| Formula | Case | Method | Remark | Ir-F separation at the saddle point for the dissociating bond [Å] | Magnitude of the TS imaginary frequency with the slab atoms held fixed [cm-1] | Total net Bader charge of the adsorbed species in the TS geometry [e] | Zero-point energy contribution to the forward activation barrier [eV] |
|---|---|---|---|---|---|---|---|
| F loss from adsorbed IrF6 to give IrF5* and F* on the Al/Ir termination of IrAl(110) in the presence of preadsorbed Ir (15.6 atoms nm⁻²) | simulation cell of 1.02 nm² in the surface plane | rev-vdW-DF2 | DFT didn't follow the whole path | 2.46 | 82 | -1.38 | -0.01 |